First-principles data

## bare Ir(111), C atom (bonded to N and 3 C; one of 2 alike) of intact adsorbed W(NtBu)2(NMe2)2, coverage 0.63 per nm²
r²SCAN+rVV10 results
carbon–nitrogen bond length: 1.44 angstrom
lower end of the C–C bond-length range: 1.53 angstrom
C-C bond length (max): 1.54 angstrom
Δz above the uppermost heavy atom of the adsorbate-free surface: 5.3 angstrom

## HfO2 (Pca21), C on O's site next to N on O's site, charge +1, at a 4-fold site of O, C1 symmetry
RPBE at r²SCAN's lattice results
C–N bond length at the defect: 1.339 angstrom

## clean Mo(110), C atom (bonded to N and 3 C; one of 2 alike) of intact adsorbed SiH2(NHtBu)2, coverage 0.65 per nm²
r²SCAN+rVV10 results
remark: at best metastable, as a reacted form is lower
carbon–nitrogen bond length: 1.50 angstrom
lower end of the C–C bond-length range: 1.52 angstrom
C-C bond length (max): 1.53 angstrom
Δz above the uppermost heavy atom of the adsorbate-free surface: 3.6 angstrom